Calculated properties

compound; space group; case; method; remark; result
α-quartz GeO2; #152; point defect Mg_Ge, net spin 4 μB at charge +2 and 3 μB at charge +1, in a metastable form at charge +1; HSE06; "it has rearranged away from the named sites; the same atoms are lower as another defect; the spin is unsure; such values missed their lab check"; spectral width of the emission at T = 0 K (e⁻ capture, initial q = +2) 0.44 eV
NH3-assisted hydrolysis of the Si–N bond in the SiCN cluster model Si(CH2SiH3)(OH)2-NHSiH3 in aqueous solution; -; 3 further explicit waters, etchant at 1 mol/L, associative path; r²SCAN-D4/SMD//B3LYP-D4; this method missed its lab check; "Gibbs free energy of the reactant complex relative to the separated reactants at 25 °C 9.4 kJ mol⁻¹; activation free energy ΔG‡ from the isolated reactants to TS1 at 25 °C (H transfer with formation of the Si-O bond) 56.3 kJ mol⁻¹; ΔG(INT1, adduct) at 25 °C relative to separated reactants 53.2 kJ mol⁻¹; Gibbs free energy of the second transition state (H transfer) relative to the separated reactants at 25 °C 60.1 kJ mol⁻¹; ΔG(IM2) relative to isolated reactants (adduct, T = 25 °C) 31.8 kJ mol⁻¹; Gibbs free energy of the product complex relative to the separated reactants at 25 °C -26.9 kJ mol⁻¹"
amorphous SiO2 bearing 2.1 trimethylsiloxy (OSiMe3) groups and 2.1 OH per nm²; -; "O atom (in C5H10O2; bonded to H and C; donating an H bond to O) of reacted tBuCOOH (turned into C6H13O2 (with CH3 from the slab, on Si)), coverage 0.69 per nm²"; r²SCAN on r²SCAN+rVV10 geometries; "one small patch, and a learned potential made the glass; the surface is metastable, as it has a lower form; other products may be lower"; "ground-state Bader charge of O -1.23 e; net Bader charge of the core-ionized oxygen atom, core-hole charge included -0.76 e; number of electrons gained by the adsorbate on core-hole formation from Bader analysis, which overestimates the charge transfer 0.26"
inward diffusion of O at the TiN(100) surface; -; 1.4 O atoms/nm², from its most stable site on the surface to that up to 2.15 Å deep; BEEF-vdW + harmonic transition-state theory on rescaled rev-vdW-DF2 geometries and vibrations; not checked against measurements; "log₁₀[k(200 °C)/s⁻¹] -23.0; log₁₀[k(300 °C)/s⁻¹] -16.8; log₁₀[k(400 °C)/s⁻¹] -12.5"
4H-SiC(0001) (top Si atoms each bonded to one H) after replacing 12.2 H/nm² with I; -; reaction H(surface) + 1/2 I2(g) → I(surface) + 1/2 H2(g), 0.98 nm² cell; rev-vdW-DF2//r²SCAN+rVV10; "r2SCAN+rVV10 missed its lab check on metals; a rebuilt layer, which a real surface needn't reach; on the hexagonally stacked one of this polytype's two terraces"; average reaction energy from zero to this coverage 0.65 eV
bare (110)-oriented tungsten surface; -; ordered monolayer of the phosphonic acid C6H2F5O3P (R-PO(OH)2 → RPO3H* + ½ H2, R = pentafluorophenyl), 2.83 molecules per nm², 1 per cell; optB88-vdW on rev-vdW-DF2 geometries; not checked against measurements; energy change per molecule on reaction of the gas with the uncoated surface (negative if energy is released) -3.06 eV
gas-phase conversion of Ir(acac) into IrH(acac)(CH3) by oxidative addition of CH4; -; acac: acetylacetonate; PBE0-D3(BJ)//ωB97X-D3(BJ); the same calculation in ωB97M-V missed its lab check on activation energies; ΔH_TS (298 K, singlet, step 2 of 2, vs. separated reactants) -85.8 kJ mol⁻¹
one S atom on free-standing monolayer h-BN, four-atom hole around one N (that N and its three neighbours removed); -; where it lands; RPBE-D3(0) on r²SCAN+rVV10 geometries; bonds of the sheet break open; "net magnetic moment 2 Bohr magnetons; largest opposing on-site moment, absolute value inside the PAW augmentation sphere 0.17 Bohr magnetons; magnitude of the largest atomic moment in its PAW sphere 0.38 Bohr magnetons"
B-O cleavage by aqueous OH⁻ etchant in a B(OH)2-OSi(OH)3 cluster model of BSG (borosilicate glass); -; 2 further explicit waters, etchant at 1 mol/L, associative path; ωB97M-V/SMD//B3LYP-D4; this method missed its lab check; "Gibbs free energy of the reactant complex relative to the separated reactants at 25 °C -37.5 kJ mol⁻¹; ΔG of TS1 for B-O bond formation at 25 °C with respect to the separate reactants 6.3 kJ mol⁻¹; ΔG(INT1, adduct) at 25 °C relative to separated reactants 5.0 kJ mol⁻¹; ΔG(IM2) relative to isolated reactants (adduct, T = 25 °C) -41.1 kJ mol⁻¹; Gibbs free energy of TS3 (B-O bond cleavage) relative to the separated reactants at 25 °C 7.7 kJ mol⁻¹; Gibbs free energy of the product complex relative to the separated reactants at 25 °C -32.3 kJ mol⁻¹"
loss of one F atom from adsorbed IrF6 to the Ir(211) surface, leaving IrF5* and F*, at a CO precoverage of 7.3 per nm²; -; 1.09 nm² cell; rev-vdW-DF2; "this method missed its lab check on clean surfaces' barriers; the layer has a lower arrangement that the search missed; the barrier may be too high, as the path starts above the reactants' lowest state; the layer rearranges into a higher form than its reference, and a lower one may exist; any barrier to entering the layer is left out"; transition-state energy relative to the gas-phase reactant -1.88 eV
an As vacancy near the interface of HfO2 on In-terminated InAs(001); -; 8.1 Å into the InAs from interface 1, the upper cation-terminated (001) face of InAs against HfO2, at a site bonded to 4 In; HSE06; "one site in one model; shallow levels aren't counted"; "equilibrium trap charge state with the Fermi level at E_v of InAs 3 e; charge state with the lowest formation energy for E_F at the CBM of InAs 1 e"
SiGe (F-43m) with S on 6.25% of the Si sites (1.5×10²¹ cm⁻³); -; ordered alloy, periodic array of neutral dopants, at the undoped r2SCAN lattice, site symmetry -43m, no spin-orbit coupling; TASK on r²SCAN geometries; "not checked against measurements; another form is close in energy, and other methods may prefer it; its carriers are neither clearly free nor bound"; position of the L conduction-band minimum relative to E_c before doping 0.541 eV